BST50 (Pm, No. 6) (under 6 GPa pressure) was studied in BLYP, where its directionally averaged hole effective mass (harmonic mean) equals 1.335 m_0.